DFT results

1. RuCoNi2Si8 (ruthenium cobalt nickel silicide) (space group P2/m, monoclinic), aluminum atom occupying a nickel lattice site (Al_Ni) (site 2 of 2), 1 of 4 replaced: DFT-LDA (remark: doubtful: it includes the strain energy of another functional's geometry) substitutional energy 2.6 eV
2. C15 ZrMo2, scandium atom occupying a zirconium lattice site (Sc_Zr), 1 of 8 replaced: revTPSS (remark: doubtful: it includes the strain energy of another functional's geometry) substitutional energy 0.5 eV
3. Cd4Se3Te (space group Cm), As substituting for Se (site 2 of 3), 1 in 12: DFT (PBEsol) substitutional energy 1.9 eV
4. ordered Al0.5Ga0.5P (space group P-4m2, tetragonal), silicon atom occupying an aluminum lattice site (Si_Al), 1 of 8 replaced: r²SCAN+SOC (remark: doubtful: it includes the strain energy of another functional's geometry) substitutional energy 2.1 eV
5. cadmium chloride (space group C2/m, monoclinic), magnesium atom occupying a cadmium lattice site (Mg_Cd), 1 of 12 replaced: vdW-DF-cx (remark: doubtful: it includes the strain energy of another functional's geometry) substitutional energy -2.4 eV
6. WNbSi4 (tungsten niobium silicide) (space group C2/m, monoclinic), tantalum atom occupying a niobium lattice site (Ta_Nb), 1 of 6 replaced: DFT-LDA (remark: doubtful: it includes the strain energy of another functional's geometry) substitutional energy 0.2 eV
7. Sn2WMoS8 (tin tungsten molybdenum sulfide) (space group Pmm2, orthorhombic), aluminum atom occupying a tin lattice site (Al_Sn) (site 1 of 2), 1 of 4 replaced: PET-OMat-S (machine-learned potential) (remark: doubtful: it includes the strain energy of another functional's geometry) substitutional energy -1.7 eV
8. ordered Ge0.75Si0.25 (space group P3m1, trigonal), tin atom occupying a germanium lattice site (Sn_Ge) (site 5 of 9), 1 of 27 replaced: DFT (PBE) (remark: doubtful: it includes the strain energy of another functional's geometry) substitutional energy 0.3 eV
9. ordered W0.25Mo0.75S2 (space group Pmm2, orthorhombic), arsenic atom occupying a sulfur lattice site (As_S) (site 3 of 4), 1 of 16 replaced: PET-OMAD-S+D3(BJ) (machine-learned potential) substitutional energy 1.7 eV
10. ordered Si0.5Ge0.5 (space group R-3m, rhombohedral), arsenic atom occupying a germanium lattice site (As_Ge), in-plane biaxial strain of -1%, (0001) orientation (pseudocubic {111}), 1-in-14 substitution: MACE-MPA-0 (machine-learned potential) substitutional energy 0.0 eV
11. NiSi3P4 (space group Fmm2), As substituting for Si (site 2 of 2), under +0.75% of biaxial strain in the (110) plane, 1 in 12: DFT (PBE) (remark: doubtful: it includes the strain energy of another functional's geometry) substitutional energy 1.7 eV
12. Bi3Te2Se (space group P3m1, trigonal), phosphorus atom occupying a selenium lattice site (P_Se) (site 1 of 2), 1 of 6 replaced: PET-OMat-S+D3(BJ) (machine-learned potential) substitutional energy 1.0 eV
13. CoNiCu2Al6 (space group P3m1), Li substituting for Cu (next to 8 Al and 3 Co), 1 in 6: r²SCAN+SOC (remark: doubtful: it includes the strain energy of another functional's geometry) substitutional energy 0.8 eV
14. ordered Mg0.5Hg0.5S (space group R3m, rhombohedral), gallium atom occupying a magnesium lattice site (Ga_Mg), 1 of 7 replaced: DFT-LDA substitutional energy 2.3 eV
15. GeBi2Te4 (space group R-3m, rhombohedral), aluminum atom occupying a germanium lattice site (Al_Ge), 1 of 4 replaced: DFT-LDA substitutional energy -0.3 eV
16. Li3AsO4 (space group Pmn21), Cl substituting for O (site 3 of 3), 1 in 16: DFT (PBE) (remark: doubtful: it includes the strain energy of another functional's geometry) substitutional energy 3.2 eV
17. CdHgSTe (space group P2, monoclinic), bismuth atom occupying a tellurium lattice site (Bi_Te) (next to 2 Cd and 2 Hg), 1 of 6 replaced: PBE+D4 (remark: doubtful: it includes the strain energy of another functional's geometry) substitutional energy 1.1 eV
18. intermetallic TiMo7 (space group Cmmm, orthorhombic), tantalum atom occupying a titanium lattice site (Ta_Ti), 1 of 4 replaced: MACE-MPA-0 (machine-learned potential) substitutional energy 0.2 eV
19. KAgGeF6 (space group F-43m, cubic), aluminum atom occupying a germanium lattice site (Al_Ge), 1 of 4 replaced: DFT (PBE) (remark: doubtful) substitutional energy -2.3 eV
20. HfTa4NbC6 (hafnium tantalum niobium carbide) (space group P2/m, monoclinic), oxygen atom occupying a carbon lattice site (O_C) (site 1 of 4), 1 of 12 replaced: vdW-DF (remark: doubtful: it includes the strain energy of another functional's geometry) substitutional energy -2.2 eV
21. In2Ga2SSe3 (space group P3m1, trigonal), arsenic atom occupying a sulfur lattice site (As_S), 1 of 4 replaced: DFT (r2SCAN) (remark: doubtful: it includes the strain energy of another functional's geometry) substitutional energy 1.3 eV
22. ordered Ge0.5Si0.5S2 (space group I-4, tetragonal), boron atom occupying a germanium lattice site (B_Ge), 1 of 5 replaced: RPBE (remark: doubtful: it includes the strain energy of another functional's geometry) substitutional energy 1.5 eV
23. copper gallium telluride (space group R3m, rhombohedral), palladium atom occupying a copper lattice site (Pd_Cu), 1 of 7 replaced: DFT (PBE) (remark: doubtful: it includes the strain energy of another functional's geometry) substitutional energy 0.1 eV
24. ordered W0.5Mo0.5Te2 (space group P-6m2, hexagonal), tantalum atom occupying a tungsten lattice site (Ta_W), -1.6% biaxial strain in the (0001) plane, 1/4 doping: PET-MAD-S 1.6 (machine-learned potential) (remark: doubtful: it includes the strain energy of another functional's geometry) substitutional energy -1.0 eV
25. TiMoS2Se2 (space group P3m1, trigonal), arsenic atom occupying a selenium lattice site (As_Se) (next to 3 Ti), 1 of 8 replaced: DFT-LDA (remark: doubtful: it includes the strain energy of another functional's geometry) substitutional energy 1.6 eV
26. Hf2Ti4C3N3 (space group C2), S substituting for N (site 2 of 3), 1 in 9: DFT (PBE) substitutional energy 1.9 eV
27. MoPt2-type WPt2, tantalum atom occupying a tungsten lattice site (Ta_W), 1 of 9 replaced: DFT (r2SCAN) substitutional energy -1.5 eV
28. rock-salt protactinium nitride, yttrium atom occupying a protactinium lattice site (Y_Pa), 1 of 27 replaced: DFT (PBEsol) substitutional energy -0.2 eV
29. Zr3HfSe8, Br substituting for Se (site 2 of 6) in a sheet, 1 in 24: PET-MAD-S 1.6 (machine-learned potential) substitutional energy -0.2 eV
30. RbYOS (space group Pmm2, orthorhombic), phosphorus atom occupying a sulfur lattice site (P_S), 1 of 8 replaced: DFT (PBE) (remark: doubtful: it includes the strain energy of another functional's geometry) substitutional energy 2.5 eV
31. D022 zirconium trialuminide, gallium atom occupying an aluminum lattice site (Ga_Al) (site 2 of 2), 1 of 27 replaced: DFT (PBEsol) (remark: doubtful: it includes the strain energy of another functional's geometry) substitutional energy -0.1 eV
32. HfZrTiN3 (hafnium zirconium titanium nitride) (space group P3m1, trigonal), carbon atom occupying a nitrogen lattice site (C_N) (next to 3 Hf and 3 Zr), 1 of 12 replaced: SevenNet-0 (machine-learned potential) substitutional energy 1.4 eV